* clean W(110) vs. a-Si3N4, σ(NH2) = 4.3 nm⁻², σ(NH) = 4.3 nm⁻², initial uptake of WCl5 after the inhibitor bis(dimethylamino)dimethylsilane (100 Pa; a full layer wherever it stays), precursor partial pressure 10 Pa: transition-state theory on rev-vdW-DF2//r2SCAN+rVV10 (no better than guessing on published processes) (remark: this method missed its lab check on sticking probabilities; first steps on ideal surfaces, not a film's selectivity; one patch of a glass that a learned potential made; the slab has a lower form; this approach missed its lab check on selectivity; uptake on W(110) is rough) log10 of the uptake rate on W(110) over that on Si3N4 (250 °C) 0.0, log10 of the uptake rate on W(110) over that on Si3N4 (400 °C) 0.0, log10 of the uptake rate on W(110) over that on Si3N4 (550 °C) 0.0